hybrid DFT (HSE06) gives ordered LaSb0.2P0.8 (space group Immm) a mean density of states in a window of roughly ±0.2 eV centred on EF of 0.049 states/eV per atom.

DFT-LDA predicts that Co5Al4Ge (space group P4/mmm) has a mean density of states in a window of roughly ±0.2 eV centred on EF of 0.664 states/eV per atom, an electron spin polarization in an energy window around EF of 11.58 % and a maximum local spin moment of 0.391 μ_B.

v2-sregTM gives L21 TaCo2Ga (under biaxial strain of -2.4% in the (001) plane) a mean density of states in a window of roughly ±0.2 eV centred on EF of 0.215 states/eV per atom, an average Fermi velocity of 4.382 10⁵ m/s, an electron spin polarization in an energy window around EF of 99.83 % and a maximum local spin moment of 1.053 μ_B.

DFT (r2SCAN) predicts that Zr2AlN (space group R-3m) has a mean density of states in a window of roughly ±0.2 eV centred on EF of 0.357 states/eV per atom and an average Fermi velocity of 4.979 10⁵ m/s.

hybrid DFT (HSE06) predicts that La3As2Bi (space group P-3m1) has a mean density of states in a window of roughly ±0.2 eV centred on EF of 0.097 states/eV per atom.

DFT (PBEsol) gives SrPdGa (space group P-6m2) a mean density of states in a window of roughly ±0.2 eV centred on EF of 0.654 states/eV per atom, a Voigt–Reuss–Hill shear modulus of 17.26 GPa, an aggregate Young's modulus Y (VRH) of 47.04 GPa, an elastic constant C11 of 102.5 GPa, an elastic constant C12 of 78.00 GPa and an elastic constant C13 of 39.28 GPa.

optB88-vdW predicts that Sc2S (space group P4/nmm) ((100) biaxial strain, ε∥ = +1.5%, ε⊥ = 0) has a mean density of states in a window of roughly ±0.2 eV centred on EF of 0.847 states/eV per atom.

TPSS predicts that TiNbZn6 (space group P4/mmm) has a mean density of states in a window of roughly ±0.2 eV centred on EF of 0.555 states/eV per atom.

HISS predicts that Fe3Cu4Ga (space group P4/mmm) (remark: doubtful: the cell isn't fully relaxed) has a mean density of states in a window of roughly ±0.2 eV centred on EF of 0.295 states/eV per atom, an electron spin polarization in an energy window around EF of -25.40 % and a maximum local spin moment of 3.422 μ_B.

optB86b-vdW+SOC gives FeCuAl (space group P4/nmm) a mean density of states in a window of roughly ±0.2 eV centred on EF of 0.446 states/eV per atom, a maximum local spin moment of 2.022 μ_B and a maximum absolute m_orb over all atomic sites of 0.045 μ_B.

PBEsol+SOC gives Pt2RhCu3 (space group P4/mmm) a mean density of states in a window of roughly ±0.2 eV centred on EF of 1.240 states/eV per atom, a maximum local spin moment of 0.510 μ_B and a maximum absolute m_orb over all atomic sites of 0.049 μ_B.

r2SCAN+SOC predicts that Mo3Mn (space group Cmmm) has a mean density of states in a window of roughly ±0.2 eV centred on EF of 0.801 states/eV per atom, a maximum local spin moment of 3.198 μ_B and a maximum absolute m_orb over all atomic sites of 0.016 μ_B.